According to r²SCAN, monoclinic K2YBiSe4 (No. 10) has an average electronic part of the relative permittivity of 6.229 and a mean long-wavelength refractive index of 2.496.
According to r²SCAN, monoclinic PbZrO3 (No. 8) has an average electronic part of the relative permittivity of 5.513 and a mean long-wavelength refractive index of 2.348. Measurements on PbZrO3 (Pbam) find an electronic permittivity of 4.8 and a refractive index of 2.18 (at 589 nm, middle principal value).
According to GGA-PBEsol, GaSbO4 (C2/m) (on the lattice of ScSbO4) (remark: doubtful) has an average electronic part of the relative permittivity of 4.999 and a mean long-wavelength refractive index of 2.236.
According to GGA-PBEsol, orthorhombic KTe (No. 55) (ε_biax = -1.6% in the (001) plane) (remark: doubtful) has an average electronic part of the relative permittivity of 8.826 and a mean long-wavelength refractive index of 2.971.
According to GGA-PBEsol, Al2GeSe (I-42d) (+3% biaxial strain in the (001) plane, other dimensions held) (remark: doubtful) has an average electronic part of the relative permittivity of 11.49 and a mean long-wavelength refractive index of 3.390.
According to GGA-PBEsol, trigonal BaSr2TiSn2O9 (No. 156) has an average electronic part of the relative permittivity of 4.872, a mean long-wavelength refractive index of 2.207 and an extraordinary minus ordinary refractive index of -0.015.
According to GGA-PBEsol, monoclinic Cu3Y2AlO6 (No. 12) has an average electronic part of the relative permittivity of 5.394 and a mean long-wavelength refractive index of 2.322.
According to LDA, orthorhombic NaLi2TlI4 (No. 65) has an average electronic part of the relative permittivity of 4.685 and a mean long-wavelength refractive index of 2.165.
According to GGA-PBEsol, monoclinic ordered Mg2Ta0.5Nb0.5N3 (No. 8) has an average electronic part of the relative permittivity of 5.531 and a mean long-wavelength refractive index of 2.352.
According to r²SCAN, orthorhombic ordered NaIn0.5Ga0.5H2 (No. 38) (uniaxially strained by +1.6% along [001]) (remark: doubtful) has an average electronic part of the relative permittivity of 6.232 and a mean long-wavelength refractive index of 2.497.
At the EV93 level, tetragonal Sr2CdO3 (No. 139) (pressurized to 16 GPa) shows an average electronic part of the relative permittivity of 4.320, a mean long-wavelength refractive index of 2.079 and an extraordinary minus ordinary refractive index of 0.006.
According to r²SCAN, tetragonal BaSnN2 (No. 122) has an average electronic part of the relative permittivity of 6.247 and a mean long-wavelength refractive index of 2.499.